DFT results

PBEsol ΔSCF on r2SCAN+rVV10 geometries run on clean monoclinic ZrO2(-111) slab, surface Zr atom (bonded to 6 O and H; 1.1 Å below the adsorbate-free surface's top heavy atom) beside intact adsorbed SiH3(NiPr2), coverage 0.75 per nm² (remark: its lab check passed, but had no case like this; less sure for a transition metal in a compound) finished: E_B(Zr 3d5/2) − E_B(substrate Zr 3d5/2) = -0.01 eV